- the gas-phase abstraction W((CH3)3CN)2(N(CH3)2)2 + OH → W(CH3C(CH2)(CH3)N)((CH3)3CN)(N(CH3)2)2 + H2O: ωB97X-D3(BJ) Hirshfeld charge on the W in the first product 0.65 e, O-H distance (new bond in the second product) 0.96 Å, O-H Mayer bond order (new bond in the second product) 1.00, Hirshfeld charge on the O in the second product -0.33 e